crystal & symmetry & system & theory & remark & result \\
\hline
cubic Ir2 Mg3 Mn1 & Fd$\bar{3}$m & - & DFT (r2SCAN) & - & log moment slope with log volume 0.57; hydrostatic bulk modulus 105 GPa \\
rhombohedral Lu3 O6 Sc1 & R$\bar{3}$ & - & DFT (r2SCAN) & - & electron mass (in the ab plane) 0.53 m_e; electron mass (along c) 0.46 m_e \\
rhombohedral Cl3 S24 Sb1 & R3m & 121Sb Mössbauer spectrum & r2SCAN+rVV10 & - & isomer shift against InSb (Sb) -5.68 mm/s; quadrupole coupling (Sb) 11.41 mm/s; field gradient Vzz (Sb) -26.0 ×10²¹ V/m²; field gradient's asymmetry (Sb) 0.00 \\
orthorhombic Cl6 Ra1 Rb4 & Cmcm & - & r2SCAN+rVV10 & - & nearest neighbours (Ra–Cl) 3.11 Å; nearest neighbours (Rb–Cl) 3.11 Å \\
Sr2In & Pnma & - & DFT (r2SCAN) & - & volume 39 Å³ per atom \\
monoclinic ordered CdSnSb$_{1.5}$As$_{0.5}$ & C2 & - & r2SCAN+rVV10 & - & field gradient Vzz (Cd) 2.07 ×10²¹ V/m²; field gradient's asymmetry (Cd) 0.94; field gradient Vzz (Sn) -1.62 ×10²¹ V/m²; field gradient's asymmetry (Sn) 0.82; field gradient Vzz (As) -14.6 ×10²¹ V/m²; field gradient's asymmetry (As) 0.72 \\
rhombohedral Ca4 Mn1 N8 Nb3 & R$\bar{3}$m & - & DFT (r2SCAN) & - & site moments (Mn) 3.78 μB; site moments (Nb) 0.06 μB \\
orthorhombic Cl4 In1 K1 & Pnna & - & r2SCAN+rVV10 & - & electrons per atom (filled shells, K 3p) 6.0; band centre from the valence band top (filled shells, K 3p) -10.85 eV; electrons per atom (filled shells, In 5s) 0.8; band centre from the valence band top (filled shells, In 5s) -5.77 eV; electrons per atom (filled shells, In 5p) 1.4; electrons per atom (filled shells, Cl 3p) 5.5 \\
monoclinic Ba1 O8 Pt1 V2 & C2/m & - & DFT (r2SCAN) & - & hole mass (along b) 1.2 m_e; hole mass (along c) 2.8 m_e \\
Pd4CuSn & C2/m & - & DFT (r2SCAN) & - & electrons per atom (filled shells, Sn 5p) 2.6; band centre from the Fermi level (filled shells, Sn 5p) -4.26 eV \\
monoclinic Hf1 Se4 V1 & P2/m & - & r2SCAN+rVV10 & - & states at Fermi level with spin-orbit coupling 0.24 per eV per atom \\
monoclinic Ba4 In2 O1 & P2$_1$/m & - & DFT (r2SCAN) & - & nearest neighbours (Ba–O) 2.47 Å; nearest neighbours (In–In) 2.94 Å \\
monoclinic Br6 Co1 Zr1 & C2/c & - & r2SCAN+U+rVV10 & - & quadrupole coupling size (Zr) 0.785 MHz; highest NQR line (Zr) 0.222 MHz \\
Nb2Co7 & Fmmm & - & r2SCAN+SOC & - & orbital moments (spins along b, Nb) -0.007 μB; orbital moments (spins along c, Nb) -0.014 μB \\
orthorhombic Au5 Ga1 Zn1 & Cmcm & - & DFT (r2SCAN) & - & states at the Fermi level 0.27 per eV per atom \\
monoclinic Ag1 F4 Na1 O4 V2 & P2/c & - & DFT (r2SCAN) & - & mean Bader basin volume (Na) 8.2 Å³; mean Bader basin volume (Ag) 16.5 Å³; mean Bader basin volume (V) 6.5 Å³; mean Bader basin volume (O) 13.2 Å³; mean Bader basin volume (F) 14.3 Å³ \\
rhombohedral B12 H12 I1 Rb3 & R$\bar{3}$m & - & hybrid DFT (HSE06) & - & calculated least direct gap 5.80 eV; calculated band gap with spin-orbit coupling 5.53 eV; calculated least direct gap with spin-orbit coupling 5.54 eV \\
monoclinic Ca2 Pt2 Sb1 & C2/c & - & DFT (r2SCAN) & - & plasma frequency 2.98 eV; rms Fermi velocity 4.43 ×10⁵ m/s; resistivity times mean free path 26.3 ×10⁻¹⁶ Ω m²; lowest plasma frequency 1.86 eV; highest plasma frequency 4.08 eV; resistivity times mean free path along best axis 15.1 ×10⁻¹⁶ Ω m² \\
tetragonal Ag1 Mg2 Ni2 Zn5 & P4/mbm & - & DFT (r2SCAN) & - & mean Bader charge (Mg) 1.57 e; mean Bader charge (Ni) -0.96 e; mean Bader charge (Ag) -0.40 e; mean Bader charge (Zn) -0.17 e \\
K2TiF8 & C2/m & - & r2SCAN shifted to the HSE06 gap & - & onset of direct absorption at 1 per μm 5.91 eV; calculated onset above band gap 0.09 eV; onset of direct absorption at 10 per μm 5.94 eV; direct absorption at 589 nm 0.00 per μm; efficiency of an ideal solar cell 0.5 μm thick by direct absorption 0.0 % \\
hexagonal Ga5 H1 O8 & P6$_3$mc & - & DFT (r2SCAN) & - & energy above hull 10 meV/atom; cohesive energy 4.78 eV/atom; density 5.96 g/cm³ \\
monoclinic Ba1 Na1 Sb1 Se3 & P2$_1$/c & - & r2SCAN+rVV10 & - & quadrupole coupling size (Ba) 13.8 MHz; highest NQR line (Ba) 7.14 MHz; field gradient Vzz (Sb) -22.3 ×10²¹ V/m²; field gradient's asymmetry (Sb) 0.21; quadrupole coupling size (Sb) 292 MHz; highest NQR line (Sb) 86.9 MHz \\
tetragonal Cl2 Cu1 O2 Pb2 & I4/mmm & - & r2SCAN+rVV10 & - & sizes of spin moments (with spin-orbit coupling, Cu) 0.53 μB \\
tetragonal Ag1 Mg2 S4 Tl1 & I$\bar{4}$2m & - & hybrid DFT (HSE06) & - & calculated least direct gap 2.03 eV; calculated band gap with spin-orbit coupling 2.04 eV; calculated least direct gap with spin-orbit coupling 2.04 eV \\
Na2GaRhO4 & P2/m & - & r2SCAN shifted to the HSE06 gap & - & refractive index at long wavelengths 2.02; electronic permittivity 4.09; refractive index at 589 nm 2.07; birefringence at long wavelengths 0.185; birefringence at 589 nm 0.211; Abbe number 26 \\
tetragonal Co1 In3 & P4$_2$/mnm & - & DFT (r2SCAN) & - & unscreened plasma energy of free electrons 2.25 eV; least unscreened plasma energy over polarisations 2.17 eV; lowest plasmon 12.13 eV; sunlight absorbed by an opaque piece 46 %; daylight through a 10 nm film 15 %; width of hyperbolic range 0.00 eV \\
orthorhombic Ru1 Sn2 Y5 & Pnma & - & DFT (r2SCAN) & - & mean Bader basin volume (Y) 18.7 Å³; mean Bader basin volume (Ru) 38.3 Å³; mean Bader basin volume (Sn) 42.6 Å³ \\
Cs2PuI6 & Fm-3m & - & r2SCAN+rVV10 & - & mean electron mass 3.90 electron masses \\
trigonal Mg3 Pd4 Sc2 & P$\bar{3}$m1 & - & DFT (r2SCAN) & elastically unstable & density 6.27 g/cm³ \\
NiRuIr6 & P4/mmm & - & DFT (r2SCAN) & - & mean Bader charge (Ni) 0.39 e; mean Bader charge (Ru) 0.43 e; mean Bader charge (Ir) -0.14 e \\
monoclinic C2 Cs2 O6 Pt1 & C2/m & - & DFT (r2SCAN) & - & energy of formation -1.5 eV per atom \\
monoclinic As1 Sc4 Se1 Te2 & P2/m & - & DFT (r2SCAN) & - & mean Bader charge (Sc) 1.58 e; mean Bader charge (As) -1.99 e; mean Bader charge (Te) -1.35 e; mean Bader charge (Se) -1.61 e \\